Computed values

DD-PBE0 on HSE06 geometries gives an osmium atom occupying a titanium lattice site (Os_Ti) in antiferrodistortive SrTiO3 (charge 0, spin 1, about C1 symmetry, nucleus: Ti with 6 O at 1.89 to 2.02 Å, 3.94 Å from the atom with the most spin) (remark: some of the distortion may be the host's own) a spin density integrated over the atom's Voronoi cell of 0.019 electrons.

DFT-r2SCAN gives a lithium–carbon defect pair (Li_Ga–C_O) in β-Ga2O3 in C2/m (charge +2, on the O site with 3 Ga at 1.84 to 1.94 Å, the O site with 4 Ga at 1.87 to 2.07 Å and the Ga site with 6 O at 1.94 to 2.08 Å, atom: C with 2 O at 1.29 to 1.30 Å, 1 Ga at 2.12 Å and 1 Li at 2.39 Å, part of the defect) a net Bader charge on C in the ground state of 1.29 e.

rev-vdW-DF2//r2SCAN+rVV10 gives the clean Rh(100) surface after uptake of 13.9 F atoms/nm² (A = 1.15 nm² per surface cell) (remark: r2SCAN+rVV10 missed its lab check on level shifts) a work function of 7.51 eV and a modification-induced work function change, ΔΦ of 2.14 eV.

DFT-PBEsol gives an ordered alloy with B on 1 of 8 Al sites in AlN in P63mc (wurtzite structure, neutral Al7BN8 cell of symmetry P3m1, in tension along [0001], other stresses relaxed) (remark: not checked against measurements; the structure may change to another form before the highest stress; earlier instabilities weren't tested) an engineering tensile strain at peak stress of 21.2 % and a change in ideal tensile strength relative to the pure host of -19.2 %.

ωB97M-V/SMD//B3LYP-D4 with no outer waters predicts that the [Bi(C2H6NO)(C2H8NO)(H2O)4]3+ cation in aqueous media (distorted pentagonal bipyramidal, singlet, ligand bound by 1 alcohol O, 1 alcohol OH and 1 amine N, protonated at amine N and coordinated alcohol O; ligand, in any protonation state: ethanolamine) has a highest occupied molecular orbital (HOMO) energy of -10.387 eV, a lowest unoccupied molecular orbital (LUMO) energy (state may be diffuse) of 0.418 eV, a ΔG_solv (implicit solvent) of -1661.4 kJ/mol and an electric dipole moment μ (centre-of-mass origin) of 6.21 D.

optB88-vdW//rev-vdW-DF2 gives atomic I adsorbed on Si-terminated C54-TiSi2(111) precovered with 1.7 C6H6 per nm² (1.82 nm² cell) (remark: the same calculation in rev-vdW-DF2 missed its lab check on clean surfaces) an Ead (negative = bound) of -2.61 eV.

transition-state theory on rev-vdW-DF2//r2SCAN+rVV10 gives the reaction H* + H* → H2(g) (recombinative desorption) at two bonded surface atoms (Al-H and As-H) on otherwise adsorbate-free AlAs(110) (lateral cell size 1.36 nm²) (remark: r2SCAN+rVV10 missed its lab check on barriers; a higher saddle may lie on the way) a lg(k/s⁻¹) for passage through the transition state at 400 °C of 5.1, a lg(k/s⁻¹) for passage through the transition state at 550 °C of 6.6 and a lg(k/s⁻¹) for passage through the transition state at 700 °C of 7.6.

r2SCAN molecular dynamics predicts that the recoil ejection of O from the surface of rearranged form of amorphous HfO2 with F (kick along the outward normal to the O atom, which has 2 O-Hf bonds to the surface and lies 2.49 Å below the highest atom, 1.19 nm² cell at 0 K, one trajectory after a recoil of 13.32 eV) (remark: a learned potential made the glass) has an O restoring force (t = 45.45 fs) of 0.65 eV/Å and an O restoring force (t = 56.44 fs) of 0.37 eV/Å.

r2SCAN+rVV10 predicts that the band of the antisymmetric deformation of CH3 bonded to N (mixed with the umbrella of CH3 bonded to N; the lower in wavenumber of 2 such; one mode per cell) at the reacting site after the step SiMe3(NMe2) → SiMe3* + NMe2* on ZrO2(-111) (monoclinic, clean surface) (A_cell = 1.3 nm²) (remark: the product may have lower forms) has a contribution of the assigned motion to the band of 70 %.

rev-vdW-DF2 predicts that N2H4 adsorbed on Ir(211) precovered with 1.6 hfac per nm² (1.82 nm² cell, hfac: hexafluoroacetylacetonate) (remark: this method missed its lab check on clean surfaces; the clean surface's cell may differ in width) has a weakening of adsorption relative to the clean surface (positive if weaker) of -0.69 eV.

DFT-r2SCAN predicts that Zn_i near the a-Al2O3/a-InGaZn4O7 interface (5.5 Å into the amorphous Al2O3 from interface 1, bonded to 4 O at charge +2, Fermi level at the VBM of amorphous InGaZn4O7, against hcp Zn) (remark: one site in one model; includes a wider rearrangement of the stack; the defect moves or rebonds away from this site; not converged with the cell's size; not checked against measurements) has a formation energy (q = +2) of -3.21 eV.

DFT-r2SCAN gives BAs (F-43m) at a substitutional Mg doping level of 5.7×10²⁰ cm⁻³ (B-site dopant fraction x = 1.56%) (periodically doped with neutral impurities, r2SCAN cell parameters from before doping, excluding SOC) (remark: not checked against measurements) a Fermi level position below the valence band maximum of 0.202 eV and a CBM position above EF of 1.424 eV.

rev-vdW-DF2 predicts that the decomposition of surface-bound CH3CH2I to surface-bound C2H5 and I on Mo(110) with 2.7 coadsorbed CH2CHCH2 per nm² (lateral cell area: 1.12 nm²) has a breaking C-I bond distance at the TS of 2.83 angstrom, a TS imaginary mode frequency with a frozen slab (absolute value) of 140 cm⁻¹, a net adsorbate charge at the transition state from Bader analysis of -0.47 e and a zero-point energy contribution to the forward activation barrier of -0.05 eV.

r2SCAN+rVV10 gives the polar Pca2₁ phase of ZrO2 with 6.25 cat.% Ce (film orientation (001), +3% biaxial strain, single quasi-random Zr30Ce2O64 supercell, lowest unconstrained path located for switching 32 formula units) a V‡ per cation site of 36.03 Å³ and a calculated bandgap (at the transition state) of 2.3 eV.

harmonic transition-state theory on RPBE//rev-vdW-DF2 predicts that the dissociation of adsorbed SiHBr3 into adsorbed SiBr3 and H on Mo/Si-terminated tetragonal MoSi2(110) (remark: it probably has a faster way to split; the saddle is mainly another motion than the bond's breaking) has a log10 k_fwd (s⁻¹) at 200 °C of 11.9, a log10 k_fwd (s⁻¹) at 300 °C of 12.0, a log10 k_fwd (s⁻¹) at 400 °C of 12.0, a lg(k_rev/s⁻¹) at 300 °C, site-normalised, unit coverages of 9.8 and a log10 of the reaction probability per gas-surface collision at 300 °C of 0.0.

harmonic transition-state theory on RPBE//rev-vdW-DF2 gives the reaction SiCl4* → SiCl3* + Cl* on Si-terminated TaSi2(10-12) precovered with 6.5 I per nm² (1.53 nm² cell) (remark: the surface itself rearranges; an adsorbed state may be short-lived; the barrier may be too high, as the path starts above the reactants' lowest state; the layer rearranges into a higher form than its reference, and a lower one may exist; the search may have missed a lower arrangement of the layer; DFT didn't follow the whole path; may be too fast, as any rise to the separated fragments isn't counted; the reactant is unbound in this method, so this means little) a log10 k_fwd (s⁻¹) at 200 °C of -30.8, a log10 k_fwd (s⁻¹) at 300 °C of -23.3 and a log10 k_fwd (s⁻¹) at 400 °C of -18.1.